InMgScZn (F-43m), (110)-oriented surface, d_slab = 21.6 Å
functional: PBEsol
surface energy per unit area: 0.96 J m⁻²